Simulation summary

Formula, Symmetry, System, Theory, EA [eV]
monoclinic CsHg5Cl11(110) slab, C2/m, "Cl-terminated, with Hg (out of HgCl) and Cl beneath, from the bulk band edges", r²SCAN+rVV10, 4.53
tetragonal YCuOSe(101) slab, P4/nmm, "Y-terminated, with CuO beneath, from the bulk band edges", HSE, 1.26
orthorhombic Rb2Pt(CN)4(100) slab, Imma, "terminated by half a layer of Rb, with N beneath, from the bulk band edges", HSE, 2.04
orthorhombic BaNiO2(111) slab, Cmcm, "terminated by half a layer of Ba, with O beneath, from the bulk band edges", r²SCAN+U, 1.58
orthorhombic Mg3VO4(010) slab, Cmmm, "Mg2O2-terminated, with MgVO2 beneath, from the bulk band edges", HSE, -0.31
monoclinic Y2IrO6(010) slab, P21/c, "O-terminated, with O and Y beneath, from the bulk band edges", HSE, 5.32
tetragonal Rb2KScF6(001) slab, -, "KScF4-terminated, with F beneath, from the bulk band edges", r²SCAN, -0.06
Ba4GeSiS8, Pmc21, "(010) surface, ending in Ba over 2 S, from the bulk band edges", HSE, 1.59
hexagonal K6Na3AlSb4(10-10) slab, P63/mmc, "terminated by 4 K, with 2 Na beneath, from the bulk band edges", HSE, 1.00
CuCo4GaS8, F-43m, "(110) surface, ending in half a plane of S over 2 Co, from the bulk band edges", HSE, 4.48
orthorhombic InAl4Sb5(110) slab, Imm2, "terminated by half a layer of In, with Sb beneath, from the bulk band edges", r²SCAN+rVV10, 3.57
rhombohedral KTlO2(10-14) slab, R-3m, "O-terminated, with KTl beneath, from the bulk band edges", r²SCAN, 3.44